[PBEsol+DMFT] C18H12CuS12 (P-1), -0.75% biaxial strain in the (010) plane: calculated band gap = 0.00 eV
[DFT-PBEsol] L10 NiFe (P4/mmm), +1.5% uniaxial strain along [110]: lowest zone-center optical phonon frequency (negative if imaginary) = 207.7 cm⁻¹
[r2SCAN-L] SnCd3SeTe3 (Amm2), +3% shear strain between [100] and [010]: calculated minimum direct band gap = 0.914 eV
[DFT (LDA)] FeO (ferrous oxide) (I4/mmm) (remark: not the ground state): total magnetic moment per atom = 0.00 Bohr magnetons per atom
[DFT-PBEsol] Sr4N2FI (R-3m): atomic volume = 22.2 Å3/atom
[DFT-PBEsol] AgRhSi2 (P21/m): calculated band gap = 0.00 eV
[vdW-DF] KH2PO3S (Cm), +3% biaxial strain in the (001) plane, other dimensions held: effective mass of electrons = 0.46 m_e
[BEEF-vdW] Fe3Cu (Cmcm): electronic DOS in a window of about ±0.4 eV centered on the Fermi energy = 0.882 states/eV per atom, DOS spin polarization near E_F = -37.62 %, largest single-site spin moment (m_max) = 2.513 μB
[AM05] Sc2FeCo3 (R-3m): atomic volume = 13.0 Å3/atom
[EAM (force field)] TiCo5 (F-43m), +0.75% biaxial strain in the (001) plane: elastic strain energy = 0.896 meV/atom, average in-plane stress (tensile positive) = 1.531 GPa
[DFT-PBEsol] TaCrPt6 (P-6m2) (remark: doubtful: two programs disagree under PBEsol): ΔE_f = -0.45 eV atom⁻¹
[DFT-PBEsol] CrAs2 (Cmc21): ΔE (vs. C2/m phase) = 51.76 meV/atom
[WC] AgAlS2 (silver aluminium sulfide) (P3m1), -0.5% uniaxial strain along [11-20]: calculated band gap = 1.66 eV; vs measured: unstrained AgAlS2 (chalcopyrite, I-42d): band gap = 3.13 eV
[BEEF-vdW] Ba2SBr2 (R-3m), on the lattice of Pb2SBr2: C33 = 42.10 GPa, C44 = 12.27 GPa, ν (Hill average) = 0.355
[EV93] BaCdH4F8 (F222): effective mass of electrons = 0.68 m_e
[PBEsol+DMFT] Ti3NbZn8 (P3m1): highest long-lived on-site d-electron moment in the paramagnetic (PM) phase = 0.841 μB, maximum instantaneous local moment of a d shell = 1.884 μB, ratio of the quasiparticle effective mass to the band mass = 1.536
[DFT-HSE06] Ga4Al4Sb5As3 (P3m1): calculated band gap = 0.20 eV
[PBEsol+DMFT] CrSI (Pmmn): calculated band gap = 1.07 eV
[DFT-r2SCAN] PdAu5Ag4 (Cmmm): Debye temperature from elastic constants = 176.9 K
[MACE-MPA-0 (machine-learned potential)] Co4Ag3Al (Cm): compression modulus = 114 GPa
[DFT (LDA)] RbCaH3 (Pm-3m): calculated band gap = 2.92 eV
[SCAN] Ga5AlP2As4 (Pmm2), +5.4% shear strain between [010] and [001]: hole effective mass (harmonic mean over directions) = 0.180 m_e, elastic strain energy = 12.47 meV/atom, shear component of the stress tensor = 3.363 GPa
[DFT-r2SCAN] Ag2CuAl4 (R3m), -3% biaxial strain in the (0001) plane, other dimensions held: mean nearest-neighbor separation = 2.658 Å, shortest Ag nearest-neighbour distance = 2.747 Å, first-shell Ag bond distance (max.) = 2.804 Å
[DFT-r2SCAN] Mn8Ge (I4/mmm), +0.8% biaxial strain in the (001) plane: calculated band gap = 0.00 eV